{"compound": "BrCl3CsH2Rb", "space_group": "C2", "method": "AM05", "remark": "doubtful: it includes the strain energy of another functional's geometry", "excess enthalpy over a mechanical mixture of I422 CsRbH2Cl4 and I422 CsRbH2Br4 [meV atom⁻¹]": 2.153}